## SnSi$_{6}$C$_{7}$ (No. 146), neutral C interstitial ($\mathrm{C_{i}}$), relative to the pure elements, supercell of 28 atoms
GGA-PBEsol results
formation energy: 5.6 eV

## Zn$_{7}$S$_{5}$SeTe (No. 160), neutral Zn monovacancy ($\mathrm{V_{Zn}}$) (site 1 of 7), relative to the pure elements, supercell of 42 atoms
DFT-LDA results
remark: doubtful: it includes the strain energy of another functional's geometry
formation energy: 3.3 eV

## La$_{5}$AlSe$_{8}$ (No. 82), neutral La monovacancy ($\mathrm{V_{La}}$) (site 1 of 2), relative to the pure elements, supercell of 28 atoms
HSE results
remark: doubtful: it includes the strain energy of another functional's geometry
formation energy: 4.2 eV

## Mg$_{5}$LaAg$_{4}$ (No. 123), neutral Ag monovacancy ($\mathrm{V_{Ag}}$) (site 2 of 2), relative to the pure elements, supercell of 40 atoms
r²SCAN results
formation energy: 0.8 eV

## Ru$_{2}$NiAl$_{2}$ (No. 107), neutral Al antisite on the Ru site ($\mathrm{Al_{Ru}}$) (next to 8 Al, 1 Ni and 5 Ru), relative to the pure elements, supercell of 25 atoms
r²SCAN results
formation energy: 0.3 eV

## Zr$_{6}$MnIn$_{2}$ (No. 189), neutral In antisite on the Zr site ($\mathrm{In_{Zr}}$) (14-fold site), relative to the pure elements, supercell of 27 atoms
HSE results
remark: doubtful: it includes the strain energy of another functional's geometry
formation energy: -0.1 eV

## CdHg3Se3Te (R3m), neutral Cd vacancy, 32-atom cell, from the pure elements
r2SCAN+D3(BJ) results
remark: doubtful
formation energy: 2.6 eV

## MgTi$_{2}$Sn (No. 123), neutral Mg monovacancy ($\mathrm{V_{Mg}}$), relative to the pure elements, supercell of 32 atoms
GGA-PBEsol results
formation energy: 1.5 eV